Simulation summary

Calculations on Ni8Zn3Hg3Ge2 (Amm2) with LDA (remark: doubtful: it includes the strain energy of another functional's geometry) yield an energy of mixing ΔE_mix (reference states: Ni4Zn3Ge and Ni4Hg3Ge, both in space group I4/mmm) of 58.51 meV/atom.